Computed values

Calculations on shandite-type Pb$_2$Pd$_3$S$_2$ with LDA yield a calculated band gap of 0.00 eV.
With PBE, we obtain for Li$_4$MoO$_4$ in #87 a density of states within about 0.2 eV of the Fermi level of 0.284 states/eV per atom and a spin polarisation near the Fermi level of 70.57 %.